DFT results

Calculations on OH⁻-induced Ge–O bond breaking in the oxidized-SiGe model compound Ge(OH)2F-OSiH3 in water (3 additional explicit H₂O, etchant at 1 mol L⁻¹, associative reaction path) with LC-ωPBE-D3(BJ)/SMD//B3LYP-D4 (remark: this method missed its lab check) yield a free energy of intermediate 1 (adduct) at 25 °C with respect to the separated reactants of 2.0 kJ mol⁻¹, a relative Gibbs energy of TS2 (hydrogen transfer, 25 °C, separated reactants as zero) of 11.1 kJ mol⁻¹, a second-intermediate free energy referenced to the free reactants (adduct, 25 °C) of 8.6 kJ mol⁻¹, a free energy of adduct intermediate IM3 with respect to the isolated reactants at 25 °C of -55.4 kJ mol⁻¹ and a G(TS4) − G(separated reactants) for Ge-O cleavage at 25 °C of -5.6 kJ mol⁻¹.
With PBE0-D3(BJ)/SMD//B3LYP-D4, we obtain for F⁻-induced Si–Si bond scission in the silicon model cluster SiF3–SiH(SiH3)2 in water (3 additional explicit H₂O, etchant at 1 mol L⁻¹, associative reaction path) (remark: this method missed its lab check) a free energy of intermediate 1 (adduct) at 25 °C with respect to the separated reactants of -22.7 kJ mol⁻¹, a ΔG‡(TS2) with respect to the separated reactants for Si–O bond formation at 25 °C of 1.9 kJ mol⁻¹, a second-intermediate free energy referenced to the free reactants (adduct, 25 °C) of -4.4 kJ mol⁻¹, a Gibbs energy of the third transition state relative to the separated reactants, Si-Si breaks, 25 °C of 35.4 kJ mol⁻¹, an INT3 free energy at 25 °C referenced to infinitely separated reactants (after bond scission, with a new group on the reaction center) of 10.0 kJ mol⁻¹ and a Gibbs free energy of the product complex relative to the separated reactants at 25 °C of -102.4 kJ mol⁻¹.